{"formula": "gaseous EtCOOH⁺", "case": "doublet, cation of: propionic acid", "xc": "ωB97X-D3(BJ)", "Hirshfeld ρs(CH2 group)": 0.12, "Hirshfeld atomic spin population of the C with no bonded H neighbors": 0.05, "Hirshfeld ρs(OH group)": 0.04, "Hirshfeld atomic spin population of the O with no bonded H neighbors": 0.75}
{"formula": "tantalum disilicide", "sg": "P6_222, hexagonal", "case": "cobalt diffusing by the vacancy mechanism, substitutional on the Ta site, paired with a Ta vacancy, chemical potentials limited by the elemental phases or spontaneous vacancy formation, competing compounds neglected", "xc": "RPBE on r2SCAN geometries", "remark": "the same calculation in r2SCAN missed its lab check; an upper bound; a lower path may be missing; diffusion in real samples may be far faster", "activation energy of diffusion with equilibrium vacancies, Ta-rich [eV]": 7.83, "activation energy of diffusion with equilibrium vacancies, Si-rich [eV]": 6.50}
{"formula": "F⁻ formation from gaseous MoHF5 by electron-induced ion-pair dissociation, leaving a rearranged MoHF4⁺ fragment", "xc": "r2SCAN-D4//ωB97X-D3(BJ)", "remark": "not checked against measurements; lacks the spin-orbit correction", "thermodynamic energy threshold E_thr at 0 K [eV]": 10.11}
{"formula": "nickel digermanide", "sg": "Cmce, orthorhombic", "case": "DFT structure at the r2SCAN level, a axis longest and c shortest", "xc": "PBEsol", "average Fermi velocity [×10⁵ m/s]": 6.92}
{"formula": "gaseous RhH(CO)3", "case": "name: tricarbonylhydridorhodium", "xc": "CCSD(T)//ωB97X-D3(BJ)", "remark": "not checked against measurements", "ionisation energy (vertical) [eV]": 8.60, "IP_ad [eV]": 8.42, "VEA [eV]": 0.82, "EA_adiab [eV]": 1.15, "anion VDE [eV]": 2.07}
{"formula": "Ag on W's site in free-standing monolayer 2H-WSe2", "xc": "r2SCAN+rVV10 + spin-orbit coupling", "remark": "such values missed their lab check", "(0/+1) thermodynamic transition level above the valence band edge [eV]": -0.04, "(0/+1) thermodynamic transition level below the conduction band edge [eV]": 1.45, "ε(+1/0) vs. vacuum [eV]": -5.13, "(-1/0) thermodynamic transition level above the valence band edge [eV]": 0.80, "(-1/0) thermodynamic transition level below the conduction band edge [eV]": 0.61, "ε(0/-1) vs. vacuum [eV]": -4.29}
{"formula": "otherwise H-covered Si(001)-2×1, with its top two layers of Ge", "case": "reaction Cl* + H* → HCl(g) (recombinative desorption; both atoms leave one Ge atom) with both atoms from the first of two neighbouring top atoms that aren't dimerised (GeH-Cl and GeH-H), 2.36 nm² cell", "xc": "r2SCAN+rVV10", "ZPE correction to Ea [eV]": -0.10, "zero-point energy correction to the reaction energy to the separated products [eV]": -0.06}
{"formula": "zirconium disilicide", "sg": "Cmcm, orthorhombic", "case": "off-center H on the Si site, Si (4c), 1NN: Si, 2.39 Å", "xc": "RPBE", "remark": "not checked against measurements", "ΔEf relative to the most stable H site (Zr-rich limit set by E_f = 0 for a native defect) [eV]": 0.00, "ΔEf relative to the most stable H site (Si-rich limit set by E_f = 0 for a native defect) [eV]": 1.01, "relative formation energy of H (most stable site = 0) at chemical potentials midway between the two limits [eV]": 0.00}
{"formula": "lithium and vanadium co-doped zinc blende AlN, 16.7 at.% Li and 16.7 at.% V on the cation sublattice", "case": "σ = 0, single SQS configuration, Al32Li8V8N48", "xc": "HSE06 on r2SCAN+rVV10 geometries", "remark": "not checked against measurements; an electronic state is unsure", "VBM relative to wurtzite, aligned at the anions [eV]": -0.12, "conduction-band offset relative to the wurtzite phase, aligned at the anions [eV]": 0.04}
{"formula": "beta-Ga2O3", "sg": "C2/m", "case": "Li on Ga's site, on the Ga site with 4 O neighbours at a mean 1.84 Å, net spin 2 μB at charge 0 and 1 μB at charge -1", "xc": "DD-r2SCAN", "remark": "such values missed their lab check", "vertical photoluminescence energy for electron capture at charge 0 [eV]": 1.97, "vertical excitation energy from the defect level to the CBM, initial charge state -1 [eV]": 4.68}
{"formula": "bixbyite indium oxide", "sg": "Ia-3, cubic", "case": "point defect Ru_In, at the 8a Wyckoff position with 6 O nearest neighbours, average distance 2.18 Å", "xc": "r2SCAN", "ruthenium Bader net charge at a total defect charge of +2 [e]": 2.16, "ruthenium Bader net charge at a total defect charge of +1 [e]": 1.90}
{"formula": "the gas-phase reaction BiH2(OtBu) → BiH + tBuOH", "xc": "transition-state theory on PBE0-D3(BJ)", "remark": "not checked against measurements; the products need a change of spin", "log10(k∞/s⁻¹) at 200 °C": -2.6, "log10(k∞/s⁻¹) at 300 °C": 0.2, "log10(k∞/s⁻¹) at 400 °C": 2.1}
{"formula": "amorphous In-Ga-Zn oxide (In:Ga:Zn = 4:1:1)", "case": "O atom (bonded to 2 In and 2 Ga; 3.66 Å from the defect) at an O vacancy holding one H (charge +1; as H on metal; the missing O was bonded to 2 In, 1 Ga and 1 Zn; nearest metals Ga at 2.0 Å, Zn at 2.2 Å, In at 2.4 Å, In at 2.6 Å and In at 2.8 Å)", "xc": "r2SCAN", "remark": "such values missed their lab check; a learned potential made the glass", "oxygen-17 quadrupolar coupling C_Q [MHz]": 2.74, "quadrupole asymmetry parameter η": 0.29}
{"formula": "1,2,4-triazole adsorbed on dried amorphous SiO2, with strained, exposed Si and 1.4 free OH per nm²", "case": "coverage 0.69 × 10¹⁴ cm⁻², molecular state", "xc": "ωB97M-V//r2SCAN+rVV10", "remark": "the same calculation in r2SCAN+rVV10 missed its lab check; one small patch, and a learned potential made the glass; the surface is metastable, as it has a lower form", "adsorption energy, defined as E(adsorbate/surface) − E(surface) − E(free adsorbate) [eV]": -1.76}
{"formula": "hydrogenated amorphous silicon carbonitride (SiCN:H) with 39% H (modelled as Si36N22C28H54)", "case": "reaction Si-N + H2O → Si-OH + H-N of one molecule with one Si-N bond, at one 1.77 Å bond picked as typical, with the attacked Si bonded to 1 N and 3 C, and the leaving N to 3 Si at angles of 113° and 119° to the bond", "xc": "PBE0-D3(BJ) on r2SCAN+rVV10 geometries", "remark": "the same calculation in r2SCAN+rVV10 missed its lab check on reaction energies; the glass is a bond-switching model", "energy of reaction from the separated gas molecule and glass, negative when energetically favored [eV]": 0.45}
{"formula": "amorphous oxide with a metal composition of In:Ga:Zn = 1:4:1", "case": "In atom (bonded to 5 O; to 6 O without the defect; 3.72 Å from the defect) at interstitial H (charge -1; as H on metal; nearest metals Ga at 1.6 Å, Ga at 2.9 Å, Ga at 3.1 Å, In at 3.2 Å and In at 3.2 Å)", "xc": "r2SCAN", "remark": "such values missed their lab check, which had only other elements; a learned potential made the glass; usually not the lowest form at this charge; includes a lasting rearrangement of the glass", "¹¹⁵In NQCC (C_Q) [MHz]": 319, "quadrupole asymmetry parameter η": 0.26}